Calculated properties

formula & space group & functional & states at the Fermi level [per eV per atom] \\
\hline
Ti₄SnC₂P & P6̄m2 & r2SCAN & 0.29 \\
FeCo2AuN & P4/mmm & r2SCAN & 0.56 \\
NiIr₂Zn & C2/m & r2SCAN & 0.76 \\
K₂Pd₂NpS₄ & C2/m & r2SCAN & 0.34 \\
HoRhGe & Pnma & r2SCAN & 0.39 \\
Hf₃ZrN₂ & C2/m & r2SCAN & 0.73 \\
Rb₅Hg₃F₁₂ & P6̄2m & r2SCAN & 0.39 \\
Rh2O2F3 & C2/c & r2SCAN & 0.25 \\
La(SeO₃)₂ & C2/c & r2SCAN & 0.16 \\
BaAuTe₂ & I4̄2d & r2SCAN+rVV10 & 0.23 \\
Co₂Ni₂Ir₅ & C2/m & r2SCAN & 1.02 \\
Y₆SbTe₃Se₂ & C2/m & r2SCAN+rVV10 & 0.43 \\